Calculated properties

We ran Stillinger-Weber (force field) on trigonal HgZn<sub>7</sub>S<sub>4</sub>Se<sub>4</sub> (P3m1, No. 156) and found that its elastic stiffness constant C<sub>44</sub> is 29.01 GPa, its VRH Poisson's ratio is 0.332, its speed of sound (longitudinal, polycrystalline) is 4.716 km/s, its aggregate shear-wave velocity V<sub>S</sub> is 2.368 km/s and its Debye temperature from elastic wave velocities is 282.5 K. When trigonal CaPr<sub>2</sub>S<sub>3</sub> (P-3m1, No. 164) is calculated with PET-OMat-S (machine-learned potential), the elastic stiffness constant C<sub>44</sub> is 55.47 GPa, the VRH Poisson's ratio is 0.283, the speed of sound (longitudinal, polycrystalline) is 4.921 km/s, the aggregate shear-wave velocity V<sub>S</sub> is 2.708 km/s and the Debye temperature from elastic wave velocities is 310.9 K. When tetragonal Sr<sub>2</sub>Au<sub>2</sub>GeSi (P4mm, No. 99) is calculated with PET-OMat-S (machine-learned potential), the elastic stiffness constant C<sub>44</sub> is 24.44 GPa, the VRH Poisson's ratio is 0.289, the speed of sound (longitudinal, polycrystalline) is 3.102 km/s, the aggregate shear-wave velocity V<sub>S</sub> is 1.690 km/s and the Debye temperature from elastic wave velocities is 191.7 K. We ran HSE06 on cubic ScPdNiIn (F-43m, No. 216) and found that its elastic stiffness constant C<sub>44</sub> is 66.24 GPa, its VRH Poisson's ratio is 0.334, its speed of sound (longitudinal, polycrystalline) is 4.807 km/s, its aggregate shear-wave velocity V<sub>S</sub> is 2.401 km/s and its Debye temperature from elastic wave velocities is 315.4 K.